First-principles data

Task: estimate the HSE result for an oxygen divacancy (Va_O–Va_O) in monoclinic HfO2 (charge -1, spin 1/2, on the O site with 4 Hf at a mean 2.20 Å and the O site with 4 Hf at a mean 2.20 Å, about Ci symmetry, nucleus: O with 3 Hf at 2.03 to 2.11 Å, 3.6 Å from the atom with the most spin, mean of 2 alike).
Answer: local p-channel spin population (PAW-sphere projection) 0.007 electrons

Q: What does ωB97X-D3(BJ) give for gaseous MnBr(CO)3⁻ (doublet, anion of: bromotricarbonylmanganese)?
A: The max. Hirshfeld spin population per carbonyl ligand is 0.04.

Q: What does r2SCAN-D4//PBE0-D3(BJ) give for the gas-phase reaction Ga(OEt)3 → GaH(OEt)2 + MeCHO (remark: not checked against measurements)?
A: The Δ‡H at 298 K (one step) is 134.4 kJ mol⁻¹.

Q: What does r²SCAN give for diffusion of the Y_La-Va_La complex in hexagonal La2O3 [P-3m1] (path: the lowest for long-range travel within one plane, charge -3) (remark: a rival form or path lies close; an unconfirmed saddle; not checked against measurements)?
A: The pressure derivative of the migration barrier, dE_m/dP is 7.4 Å^3, the slope of migration energy vs. tensile biaxial strain in the (001) plane is 98 meV/%, the lowest (signed) strain coefficient of the migration energy among orientations, under uniaxial tension along [100] is -14 meV/% and the largest (most positive) strain coefficient of the migration energy among orientations, under uniaxial tension along [100] is 35 meV/%.

Q: What does HSE06 (partly with r2SCAN force constants) + T-matrix and Boltzmann transport give for a substitutional arsenic impurity at the aluminum site (As_Al) in α-Al2O3 (charge state -2, off-center As, free-carrier scattering neglected, defect concentration 1×10²⁰ cm⁻³) (remark: the same calculation in r2SCAN missed its lab check on dopants that give free carriers; the defect's scattering is probably a little low)?
A: The lattice thermal conductivity perpendicular to the c axis at 300 K is 24.0 W/mK and the phonon thermal conductivity parallel to the c-axis at T = 300 K is 24.4 W/mK.

Q: What does ωB97M-V with measured sublimation enthalpies give for the reaction MoI4(g) + SiH4(g) → Mo(s) + SiI4(g) + 2 H2(g) (remark: this method missed its lab check)?
A: The 298 K reaction enthalpy is -2.85 eV.

Q: What does RPBE//rev-vdW-DF2 give for Ti(CH3CH(CH3)O)3(CH3C(CH3)O) adsorbed on Al-terminated Al3Ti(110) (remark: the same calculation in rev-vdW-DF2 missed its lab check)?
A: The formation energy (reference phases: Ti(s), CH4(g), H2O(g), H2(g)) is 7.16 eV.

Q: What does PBE0-D3(BJ)//ωB97X-D3(BJ) give for the gas-phase dissociative electron attachment e⁻ + nBuNH2 → CH3CH2CH2CH2NH + H⁻ (parent molecule: butylamine) (remark: not checked against measurements)?
A: The thermochemical threshold Eth(0 K) is 3.46 eV.

Task: estimate the r2SCAN-D4/SMD//B3LYP-D4 result for the solution-phase reaction HF + SiH4 → SiH3F + H2 (solvent: water) (undissociated solutes at 1 mol L⁻¹ in pure water, no explicit solvent molecules) (remark: checked against only a few measurements; the continuum hydrates HF too weakly).
Answer: free-energy change ΔG from reactants to products at 25 °C -92.1 kJ mol⁻¹

Q: What does r2SCAN+rVV10 give for the etch step (*Si)(*SiH)2SiH + HBr(g) → (*Si)(*SiH)2SiBr + H2(g) (HBr replacing H) on Si(110) with a single hydrogen atom chemisorbed on each first-layer silicon atom (cell area 1.25 nm²) (remark: this method missed its lab check on barriers; includes a rearrangement after desorption)?
A: The maximum energy increase from any state to any later state along the reaction path, counting desorption is 1.21 eV.

Task: estimate the optB88-vdW//rev-vdW-DF2 result for PF2_ads → PF_ads + F_ads on silicon-terminated CoSi2(111) (remark: the same calculation in rev-vdW-DF2 missed its lab check).
Answer: Ea from the adsorbed reactant 0.52 eV

Task: estimate the optB88-vdW//rev-vdW-DF2 result for the dissociation step SiH2SiH2(ad) → 2 SiH2(ad) on the TiSi(210) slab terminated by Si atoms (lattice constants b < c < a) (remark: the same calculation in rev-vdW-DF2 missed its lab check; the saddle has no imaginary mode on a rigid slab).
Answer: Ea from the adsorbed reactant 0.79 eV

Task: estimate the RPBE on rescaled rev-vdW-DF2 geometries result for stepped Ru(10-15) with one Ru atom at a depth of 0.8 Å replaced by Hf (remark: the same calculation in rev-vdW-DF2 missed its lab check on pure metals).
Answer: substitution energy E_sub (Hf on the Ru site, elemental solid reference states) -1.65 eV and energy of segregation from the corresponding site 3.9 Å deep to this site (negative if favorable) -0.79 eV

Q: What does PBE0-D3(BJ)//ωB97X-D3(BJ) give for H atom loss from gaseous SiH2(PH3) to form SiH(PH3) (remark: not checked against measurements)?
A: The bond dissociation energy at 0 K is 3.05 eV.

Q: What does CCSD(T)//PBE0-D3(BJ) give for the gas-phase reaction BMe2(OMe) → BHMe2 + HCHO (remark: not checked against measurements)?
A: The molar enthalpy of reaction, Δ_rH_m, at 298 K is 229.9 kJ mol⁻¹.

Q: What does transition-state theory on rev-vdW-DF2//r2SCAN+rVV10 give for the reaction HfCl4 → HfCl3* + Cl* (dissociative adsorption) on monolayer h-BN (cell area 1.35 nm²) (remark: r2SCAN+rVV10 missed its lab check on barriers; the saddle may be that of another motion)?
A: The log10 of the reaction rate per free site (s⁻¹) from the gas phase at 1 Torr and 100 °C is -29.8, the log10 of the reaction rate per free site (s⁻¹) from the gas phase at 1 Torr and 200 °C is -23.5, the log10 of the reaction rate per free site (s⁻¹) from the gas phase at 1 Torr and 300 °C is -19.4, the log10 of the reaction rate per free site (s⁻¹) from the gas phase at 1 Torr and 400 °C is -16.4, the common logarithm of the rate coefficient in s⁻¹ for reaction from the adsorbed state at T = 100 °C is -23.0 and the common logarithm of the rate coefficient in s⁻¹ for reaction from the adsorbed state at T = 200 °C is -15.7.

Task: estimate the HSE06 at r2SCAN's lattice result for a substitutional phosphorus impurity at the silicon site (P_Si) in 4H-SiC (4H polytype, charge +1, C3v symmetry, atom: the defect's P, with 4 C as neighbours).
Answer: largest wavenumber from the one-atom partial Hessian (rest of the lattice frozen) 528 1/cm

Task: estimate the r2SCAN+rVV10 result for a single C atom adsorbed on a suspended 2H-MoS2 monolayer (remark: the same atoms are lower as another defect; such values missed their lab check).
Answer: charge-state transition level (+1/+2) referenced to the VBM -0.31 eV, charge-state transition level (+1/+2) under the CBM 2.08 eV, ε(+2/+1) − E_vac -6.47 eV, charge-state transition level (0/+1) referenced to the VBM 0.58 eV, donor ionization energy (0/+1) 1.19 eV and ε(+1/0) − E_vac -5.58 eV

Task: estimate the HSE06 on r2SCAN geometries result for a Zn atom (neighbours O at 1.87, 1.89 and 1.90 Å; nearest metal In at 2.99 Å; 2.36 Å from the defect) at an O vacancy holding one H (charge 0; as H on metal; the missing O was bonded to 2 In and 1 Zn; nearest metals In at 1.9 Å, In at 2.2 Å, Zn at 2.4 Å, Ga at 3.4 Å and Ga at 3.6 Å) in InGaZnO4 (amorphous) (remark: a learned potential made the glass; it may ionize in a larger cell; this form is never the stable one in HSE06).
Answer: s-like net spin within the atom's PAW radius 0.013 electrons, l = 1 projected spin population in the atom's PAW augmentation sphere 0.019 electrons and local d spin magnetization in the PAW sphere 0.012 electrons

Task: estimate the PBE0-D3(BJ)//ωB97X-D3(BJ) result for the gas-phase ligand-exchange reaction VOCl3 + BH3 → VH(O)Cl2 + BH2Cl (remark: not checked against measurements).
Answer: H(TS) − ΣH(isolated starting reactants) at 298 K for step 2 of 2 on the singlet path -34.2 kJ mol⁻¹

Q: What does HSE06-D3(BJ)//r2SCAN+rVV10 give for the etch reaction LiF(s) + pyridine(g) → LiF(py)(g) (py = pyridine) of solid LiF [Fm-3m] (remark: only r2SCAN+rVV10 has a lab check's verdict)?
A: The overall ΔE per removed atom is 2.14 eV.

Q: What does r2SCAN + dilute-defect thermodynamics give for a vacant lutetium site (Va_Lu) in Al2 Lu1 [Fd-3m] (remark: this method missed its lab check on diffusion in compounds)?
A: The effective defect formation energy E_f,eff from the local Arrhenius slope of concentration at 300 °C, stoichiometric compound is 1.91 eV, the apparent activation energy of defect formation at 300 °C for a 0.2 at.% Al excess is 0.77 eV and the apparent activation energy of defect formation at 300 °C for a 0.2 at.% Lu excess is 3.05 eV.

Q: What does PBEsol ΔSCF on r2SCAN+rVV10 geometries give for a C atom (in C6H6N; bonded to H and 2 C; one of 5 alike) of the adsorbed product of the step OH* + aniline → NHPh* + H2O on OH-terminated bixbyite In2O3(111) with a bridging OH density of 3.4 nm⁻² (adsorbate coverage of 0.56 per nm²) (remark: the product may have lower forms)?
A: The C 1s binding energy (referenced to the vacuum level of the adsorbate-free surface, calibrated to one measured line) is 288.59 eV.

Q: What does HSE give for a substitutional boron impurity at the silicon site (B_Si) in low quartz (SiO2) (net charge +1, spin quantum number 1, approx. C2 local symmetry) (remark: a lower, rearranged state exists; HSE06, which gave the structure, may spread the hole too far)?
A: The total spin-up minus spin-down population of the B atoms is -0.04 electrons, the total spin-up minus spin-down population of the O atoms is 2.05 electrons and the total spin-up minus spin-down population of the Si atoms is -0.01 electrons.

Q: What does r2SCAN+rVV10 on rescaled r2SCAN geometries give for a neutral vacant silicon site (Va_Si) in Si2 Zr1 [Cmcm] (lowest-energy V_Si site, Δμ_Si = 0 relative to the elemental phase) (remark: not checked against measurements)?
A: The E_f is 0.94 eV.

Task: estimate the BEEF-vdW on rescaled rev-vdW-DF2 geometries result for the Si-terminated PtSi(011) surface with one Si atom at 1.9 Å depth replaced by Ru (Ru relaxes to an off-site position, axes chosen so that b < a < c) (remark: the same calculation in rev-vdW-DF2 missed its lab check on pure metals; a whole plane shifted sideways, so it may depend on the slab's size; metastable, as a structure with a displaced host atom lies lower).
Answer: substitution energy E_sub (Ru on the Si site, elemental solid reference states) 1.83 eV and energy of segregation from the corresponding site 5.1 Å deep to this site (negative if favorable) -0.49 eV

Task: estimate the r2SCAN+rVV10 result for Ti-doped polar orthorhombic Hf0.5Zr0.5O2 (Pca2₁) with Ti on 12.5% of cation sites (zero pressure, one Hf14Zr14Ti4O64 SQS) (remark: not checked against measurements).
Answer: orientationally averaged ε∞ 5.14

Q: What does RPBE//r2SCAN+rVV10 give for the etch step CF4(g) → CF3 (on 1 Ir and 1 O) + F (on 1 Ir) (CF4 breaking its C-F bond) on IrO2(110) at zero adsorbate coverage (1.20 nm² supercell) (remark: not checked against measurements; its electronic state is in doubt)?
A: The reaction energy from the separated reactants to the product is -0.97 eV.

Task: estimate the ωB97M-V/SMD//B3LYP-D4 result for the reaction of the OH⁻ anion with WO2(OH)–OWO2OH (model compound for WO3) that cleaves the W–O linkage in water (hydrolytic pathway, 1 M etchant, 6 added explicit waters) (remark: this method missed its lab check; includes the metal's uptake of water; the metal may hold too few waters; forms with a further bridge, which can be much lower, were left out).
Answer: Gibbs free energy of the reactant complex relative to the separated reactants at 25 °C -94.0 kJ mol⁻¹, activation free energy ΔG‡ for breaking the W-O bond at 25 °C (referenced to infinitely separated reactants) -77.7 kJ mol⁻¹ and product-complex free energy at 25 °C, referenced to the free reactants -85.3 kJ mol⁻¹

Q: What does HSE06 on r2SCAN+rVV10 geometries give for centrosymmetric orthorhombic (Pbcn) HfO2 with Si dopants on 6.25% of the metal sites (coherent with the (111) plane of the polar phase at +2% biaxial strain, in its own most stable orientation, one SQS supercell (Hf30Si2O64)) (remark: not checked against measurements)?
A: The calculated VBM–CBM gap (counting any defect levels) is 6.39 eV.

Q: What does r²SCAN give for an O atom (bonded to 2 In and 2 Ga; to 2 In and 1 Ga without the defect; 3.47 Å from the defect) at interstitial H (charge -1; as a hydroxyl; nearest metals Ga at 2.3 Å, Ga at 2.6 Å, Ga at 2.7 Å, In at 2.8 Å and Ga at 3.1 Å) in a-In-Ga-O (cation ratio In:Ga = 1:2) (remark: such values missed their lab check; a learned potential made the glass; metals trap two of the electrons, and in HSE06 such forms are almost never as stable as charge +1; includes a lasting rearrangement of the glass)?
A: The C_Q(¹⁷O) is -2.50 MHz and the quadrupole asymmetry parameter η is 0.50.

Q: What does HISS give for V_In + H near the interface of a-Al2O3 on a-In3GaZn2O8 (a-In3GaZn2O8 side of interface 1, d = 2.3 Å) (remark: one site in one model; the glass itself may hold the carrier; the defect moves or rebonds away from this site; includes a wider rearrangement of the stack; the same calculation in HSE06 missed its lab check)?
A: The trap energy ET − EV for the 0/-2 transition, with respect to the a-In3GaZn2O8 valence band is 2.21 eV.